DFT results

With r²SCAN, we obtain for a periodically ordered alloy containing 1 Ti_Cu per 16 Cu lattice sites in Cu [No. 225] (neutral Cu15Ti cell of space group Im-3m, uniaxial tension along [110], other stress components relaxed) a strain energy (at 1% tensile strain) of 0.5 meV/atom, a strain energy (at 2.5% tensile strain) of 2.7 meV/atom, a strain energy (at 5% tensile strain) of 9.1 meV/atom, a strain energy (at 6.2% tensile strain) of 12.9 meV/atom, a strain energy (at 7.5% tensile strain) of 16.8 meV/atom and a strain energy (at 10% tensile strain) of 23.3 meV/atom.